Simulation summary

| Compound | Space group | System | Functional | Result |
|---|---|---|---|---|
| Ba5Sn2Te2 | Cmce | - | HSE06 hybrid DFT | computed direct band gap 0.84 eV; computed band gap including spin-orbit coupling 0.81 eV; computed smallest direct gap including spin–orbit coupling (SOC) 0.84 eV |
| Sr2Au5Sn3 | Ibam | tin-119 Mössbauer spectra | r2SCAN meta-GGA | site-averaged isomer shift δ_IS (CaSnO3 or SnO2 reference) 1.89 mm/s |
| CaIr4B4 | P4_2/n | - | r2SCAN meta-GGA | average net Bader charge per Ca atom 1.47 e; average net Bader charge per Ir atom -0.54 e; average net Bader charge per B atom 0.17 e |
| Y2ZnPtO6 | P2_1/c | - | r2SCAN meta-GGA | first-order pressure coefficient of the electronic gap 14.5 meV/GPa; computed change in band gap per unit volumetric strain -2.65 eV; computed direct band gap deformation potential ∂E_g,dir/∂ln V -2.88 eV; bulk modulus of elasticity 183 GPa |
| Li2PbNpBr8 | P-1 | - | r2SCAN+rVV10 | energy above the ground-state hull 45 meV atom⁻¹; atomization energy per atom 3.42 eV/atom; theoretical density 4.84 g cm⁻³; ΔE_f with SOC -1.463 eV/atom |
| BaPd2Al3 | Cmcm | - | r2SCAN meta-GGA | Ba 5d PDOS at E_F (states/eV/Ba atom) 0.56; Pd 4d PDOS at E_F (states/eV/Pd atom) 0.21; Al 3p PDOS at E_F (states/eV/Al atom) 0.40 |
| TiTa6Nb5 | Immm | - | r2SCAN meta-GGA | width of the photon-energy range with hyperbolic dispersion 0.00 eV; average interband contribution to Im(ε) in the 800–2500 nm range 29 |
| Ti3Ni4Al | P4/mmm | - | r2SCAN meta-GGA | wavelength at the reflectance minimum 690 nm; reflectivity at the bottom of the spectral dip 40 % |
| Sc3Ni6Ge2 | Im-3m | - | r2SCAN meta-GGA | interband contribution to ε_2 at 3 eV 11; interband contribution to ε_2 at 5 eV 6.7 |
| SrCo(PO4)2 | P-1 | - | r2SCAN+U | EFG V_zz (Sr) 4.46 ×10²¹ V/m²; strontium electric field gradient (EFG) asymmetry parameter 0.22; magnitude of C_Q(Sr) 32.9 MHz; highest Sr NQR frequency 5.46 MHz; EFG V_zz (Co) 13.9 ×10²¹ V/m²; cobalt electric field gradient (EFG) asymmetry parameter 0.23 |
| La3IrSn | Pnma | iridium-193 Mössbauer spectra | r2SCAN meta-GGA | Ir IS vs. Ir metal 3.47 mm/s |
| ZnSc2S4 | Pnma | - | r2SCAN meta-GGA | 3d-projected electron count per Zn site in the occupied bands 10; normalized first moment of the occupied Zn 3d projected density of states about the VBM -6.25 eV; 3d-projected electron count per Sc site in the occupied bands 1.5; 3p-projected electron count per S site in the occupied bands 4.9; normalized first moment of the occupied S 3p projected density of states about the VBM -2.26 eV |
| Cd2PbSb2 | P-3m1 | - | r2SCAN+rVV10 | electron effective mass 0.13 mₑ |
| La3Au3Ga | C2/m | - | r2SCAN meta-GGA | average volume per atom 26.0 Å^3/atom |
| FeNiSb6 | C2/m | - | r2SCAN meta-GGA | average volume per atom 23.5 Å^3/atom |
| Y2HfRh2 | P4/mbm | - | r2SCAN meta-GGA | interband contribution to ε_2 at 3 eV 16; interband contribution to ε_2 at 5 eV 7.4 |
| BaInGa | P-6m2 | - | r2SCAN meta-GGA | magnitude of C_Q(In) 86.3 MHz; highest In NQR frequency 14.4 MHz; EFG V_zz (Ga) 2.95 ×10²¹ V/m²; gallium electric field gradient (EFG) asymmetry parameter 0.00; magnitude of C_Q(Ga) 12.2 MHz; highest Ga NQR frequency 6.10 MHz |
| Rb2KBi2Cl9 | P321 | - | HSE06 hybrid DFT | computed bandgap energy 4.09 eV |
| TaHSe2 | R3m | - | r2SCAN+rVV10 shifted to the HSE06 gap | ordinary-ray index of refraction at a wavelength of 589 nm 3.61; n (E ∥ c, λ = 589 nm) 3.21 |
| In3Te | R-3m | - | r2SCAN+rVV10 | bare intraband plasma frequency ħω_p 6.16 eV; lowest of the three principal unscreened plasma energies 6.07 eV; first (lowest) plasmon energy 12.45 eV; plasmonic quality factor −ε_1/ε_2 at 633 nm 0.56; absorptance averaged over the solar spectrum in the opaque limit 29 %; luminous transmittance of a 10 nm thick film 16 % |
| Cu2MnPaO6 | P1 | - | r2SCAN+U | formation energy from the elements -2.10 eV/atom |
| SrAg2SnSe2S2 | C2 | - | r2SCAN+rVV10 | 4d-projected electron count per Ag site in the occupied bands 9.8; normalized first moment of the occupied Ag 4d projected density of states about the VBM -4.44 eV; 5s-projected electron count per Sn site in the occupied bands 1.2; normalized first moment of the occupied Sn 5s projected density of states about the VBM -9.67 eV; 5p-projected electron count per Sn site in the occupied bands 2.0; 4p-projected electron count per Se site in the occupied bands 4.8 |
| CaAg7Al5 | Imm2 | - | r2SCAN meta-GGA | N(E_F) 0.29 per eV per atom |
| Rb3Tb3ZrS8 | R-3m | - | r2SCAN+rVV10 | splitting of the top two valence bands 0.00 eV |